First-principles data

Q: What does DFT-PBEsol give for HgZnS2 [Cm, #8] (uniaxially strained by +1.5% along [010])?
A: The directional harmonic mean hole mass ⟨1/mh*⟩⁻¹ is 0.218 m_e, the energy difference ΔE with respect to the unstrained lattice is 0.942 meV atom⁻¹ and the uniaxial stress (tension positive) is 0.901 GPa.

Q: What does SevenNet-l3i5 (machine-learned potential) give for LiZn13 [Fm-3c, #226]?
A: The cell volume per atom is 16.3 Å3/atom.